| Crystal | Case | Functional | Remark | Result |
|---|---|---|---|---|
| clean Mo(110) surface | full inhibitor layer of bis(dimethylamino)dimethylsilane (bound by SiMe2(NMe2)2 → SiC6H17N2* + ½ H2), in-plane cell area 1.54 nm², areal density of 2.0 molecules/nm² | r2SCAN+rVV10 | the full layer is bonded otherwise than a lone molecule | diameter of the largest hole left once the weakest-bound molecule is removed 5.2 Å; fractional surface coverage by the molecules' van der Waals spheres 0.94; diameter of the widest gap between adsorbed molecules 1.3 Å; average height of each molecule's highest atom above the surface 5.6 Å |
| pristine TiN(100) | full inhibitor layer of N,N-dimethylaniline (bound by PhNMe2 → C8H10N* + ½ H2), in-plane cell area 1.78 nm², areal density of 2.2 molecules/nm² | r2SCAN+rVV10 | its electronic state is in doubt | diameter of the largest hole left once the weakest-bound molecule is removed 6.1 Å; fractional surface coverage by the molecules' van der Waals spheres 0.90; diameter of the widest gap between adsorbed molecules 1.2 Å; average height of each molecule's highest atom above the surface 5.7 Å |
| a-HfO2 with a surface OH coverage of 6.7 per nm² | full inhibitor layer of imidazole (bound by imidazole + OH* → C3H3N2* + H2O), in-plane cell area 1.19 nm², areal density of 3.3 molecules/nm² | r2SCAN+rVV10 | one patch of a glass that a learned potential made; the full layer is unfavourable at 200 °C and 100 Pa | diameter of the largest hole left once the weakest-bound molecule is removed 4.9 Å |
| clean Ru(0001) surface | full inhibitor layer of butanethiol (bound by BuSH → C4H9S* + ½ H2), in-plane cell area 1.57 nm², areal density of 5.7 molecules/nm² | r2SCAN+rVV10 | - | diameter of the largest hole left once the weakest-bound molecule is removed 2.3 Å; fractional surface coverage by the molecules' van der Waals spheres 0.99; diameter of the widest gap between adsorbed molecules 0.2 Å; average height of each molecule's highest atom above the surface 7.7 Å |